{"formula": "SiO2(101) (α-cristobalite, single SiOH: 4.9 nm⁻²)", "case": "C atom (in C2H9N2Si; bonded to 3 H and Si; one of 2 alike) of the adsorbed product of the step O-SiMe2(NMe2)* + N2H4 → O-SiMe2(NHNH2)* + HNMe2 (earlier: SiMe2(NMe2)2 binds at O-H and loses NMe2 as HNMe2), adsorbed at a surface density of 0.61 × 10¹⁴ per cm²", "xc": "HSE06 ΔSCF on r2SCAN+rVV10 geometries", "remark": "its lab check passed, but had no case like this; the product may have lower forms", "core-level C 1s binding energy (from the vacuum level of the adsorbate-free surface, calibrated to one measured line) [eV]": 290.10}